Be-doped BP (F-43m, 3.12% of B sites substituted, 1.3×10²¹ cm⁻³), periodic array of neutral dopants, at the undoped r2SCAN lattice, no spin-orbit coupling by HSE06 on r2SCAN geometries (remark: this method missed its lab check) → m_opt (pristine host, rigid-band model, equal hole density) 0.414 m_e, rigid-band unscreened plasma energy of the pristine host at equal hole density 2.11 eV